{"formula": "N on O's site in amorphous In-Ga-Zn oxide (In:Ga:Zn = 1:1:4)", "case": "at an O site originally bonded to Ga at 1.84 Å, Ga at 1.88 Å, Zn at 2.02 Å, Zn at 2.25 Å, Fermi level at the conduction band minimum, against ½N2 and ½O2", "xc": "hybrid DFT (HSE06)", "remark": "a learned potential made the glass; not checked against measurements, and a related check on crystals missed; one site in one model", "formation energy of the defect in the +1 charge state [eV]": 5.05}
{"formula": "CH2C(O)CHC(CH2)O(ads) on O-precovered Rh(111) with an O areal density of 6.0 × 10^14 cm⁻²", "case": "periodic surface cell of 1.01 square nanometres", "xc": "RPBE//rev-vdW-DF2", "remark": "the same calculation in rev-vdW-DF2 missed its lab check on clean surfaces", "formation energy referenced to gas-phase CH4, H2O and H2 [eV]": 8.23, "change in adsorption energy relative to the clean surface (positive = weaker binding) [eV]": 1.10}
{"formula": "O-site F in amorphous In-Ga mixed oxide ([In]:[Ga] = 1:1)", "case": "oxygen position formerly bound to gallium (1.83 Å) and indium (2.09, 2.10 Å), electron chemical potential at the CBM, atomic references ½F2 and ½O2", "xc": "hybrid DFT (HSE06)", "remark": "a learned potential made the glass; not checked against measurements; one site in one model; the ion has left its site, so it's more like an interstitial near a neutral vacancy", "formation energy of the defect in the -1 charge state [eV]": 0.74}
{"formula": "Pt(CH3)(cod) adsorbed on Si-terminated PtSi(011) (axes b < a < c)", "case": "cod: 1,5-cyclooctadiene", "xc": "r2SCAN+rVV10//rev-vdW-DF2", "remark": "the same calculation in rev-vdW-DF2 missed its lab check", "formation energy, ΔE_form, using solid Pt, CH4 gas and H2 gas as references [eV]": 7.64}
{"formula": "SiHSiH on the (321) surface of molybdenum", "xc": "optB88-vdW//rev-vdW-DF2", "remark": "the same calculation in rev-vdW-DF2 missed its lab check", "formation energy (reference species: SiH4(g), H2(g)) [eV]": -3.14}
{"formula": "fluorine interstitial (F_i) in amorphous In-Ga oxide with In:Ga = 1:5", "case": "site where it relaxes to a fluoride ion in the -1 charge state, F coordinated to Ga (1.95 Å) and In (2.28 Å), Fermi level at the CBM, relative to ½F2", "xc": "DFT (r2SCAN)", "remark": "a learned potential made the glass; not checked against measurements; one site in one model", "formation energy of the defect in the -1 charge state [eV]": -3.63}
{"formula": "SiClOH on tetragonal WSi2(112) with Si termination", "xc": "r2SCAN+rVV10//rev-vdW-DF2", "remark": "the same calculation in rev-vdW-DF2 missed its lab check", "formation energy relative to H2O(g), SiH4(g), HCl(g) and H2(g) [eV]": -2.50}
{"formula": "O_i point defect near the interface of a-HfO2 on a-In3GaZn2O8", "case": "5.8 Å into the amorphous In3GaZn2O8 from interface 2, bonded to 1 O at charge +2, bonded to 1 Ga + 2 In + 1 Zn at charge -2, Fermi level at the VBM of amorphous In3GaZn2O8, against O2 molecules", "xc": "HISS", "remark": "one site in one model; the defect moves or rebonds away from this site; not checked against measurements", "formation energy, charge state 0 [eV]": 1.15, "formation energy, charge state -1 [eV]": 3.58}
{"formula": "CCC/IrAl(110) with mixed Al/Ir termination", "xc": "rev-vdW-DF2", "remark": "this method missed its lab check", "formation energy (reference species: CH4(g), H2(g)) [eV]": 6.14}
{"formula": "oxygen interstitial (O_i) in amorphous In-Ga oxide with In:Ga = 3:1", "case": "at a site where it rests at charge 0 as a peroxide ion, with O bonded to In at 2.16 Å, In at 2.25 Å, In at 2.45 Å, and O bonded to Ga at 2.01 Å, In at 2.10 Å, Fermi level at the conduction band minimum, against ½O2", "xc": "DD-PBE0", "remark": "a learned potential made the glass; not checked against measurements, and a related check on crystals missed; one site in one model", "formation energy of the defect in the 0 charge state [eV]": 0.71, "formation energy of the defect in the -2 charge state [eV]": -0.95}
{"formula": "V_O defect in the interface region of HfO2 on Si(001)", "case": "0.3 Å into the amorphous HfO2 from interface 1, the upper (001) face of Si against HfO2, at a site bonded to 1 Hf + 2 Si, Fermi level at the VBM of Si, against O2 molecules", "xc": "hybrid DFT (HSE06)", "remark": "one site in one model; not checked against measurements", "formation energy, charge state +1 [eV]": 5.30}
{"formula": "O-site N in amorphous Ga-Zn mixed oxide ([Ga]:[Zn] = 1:5)", "case": "E_F at CBM, vs. ½N2 and ½O2, original O-site coordination: 1 Ga (1.82 Å) + 3 Zn (1.96, 2.02, 2.38 Å)", "xc": "DFT (r2SCAN)", "remark": "a learned potential made the glass; not checked against measurements, and a related check on crystals missed; a single hole may be bound too weakly; one site in one model", "formation energy of the defect in the 0 charge state [eV]": 4.32}
{"formula": "Si(CH3)(OC(CF3)(CHC(CF3)(O)))/Cu(111) adsorption system", "xc": "RPBE//rev-vdW-DF2", "remark": "the same calculation in rev-vdW-DF2 missed its lab check", "formation energy against CH4(g), SiH4(g), H2O(g), HF(g) and H2(g) [eV]": 12.89}
{"formula": "N on O's site in amorphous InGaZnO4 (cooled at 3 K/ps)", "case": "at an O site originally bonded to Ga at 1.85 Å, Zn at 1.96 Å, In at 2.16 Å, In at 2.38 Å, Fermi level at the conduction band minimum, against ½N2 and ½O2", "xc": "hybrid DFT (HSE06)", "remark": "a learned potential made the glass; not checked against measurements, and a related check on crystals missed; a single hole may be bound too weakly; one site in one model", "formation energy of the defect in the 0 charge state [eV]": 5.02}
{"formula": "Al(N(CH3)2)Cp adsorbed on Al-terminated Al3Ta(110)", "xc": "optB88-vdW//rev-vdW-DF2", "remark": "the same calculation in rev-vdW-DF2 missed its lab check", "ΔE_form (ref. Al(s), CH4(g), NH3(g), H2(g)) [eV]": 5.31}
{"formula": "CHCCH adsorbed on Ru(10-11)", "xc": "RPBE//rev-vdW-DF2", "remark": "the same calculation in rev-vdW-DF2 missed its lab check", "formation energy (reference species: CH4(g), H2(g)) [eV]": 3.37}